1. amorphous InGaZnO4 (cooled at 3 K/ps), O atom (bonded to 2 In and 1 Zn; 1.74 Å from the defect) at interstitial H (charge +1; as a hydroxyl; nearest metals Zn at 2.4 Å, Zn at 2.5 Å, In at 2.6 Å, Ga at 2.9 Å and In at 3.0 Å): r2SCAN (remark: such values missed their lab check; a learned potential made the glass; includes a lasting rearrangement of the glass) oxygen-17 quadrupolar coupling C_Q 4.43 MHz, η (EFG) 0.23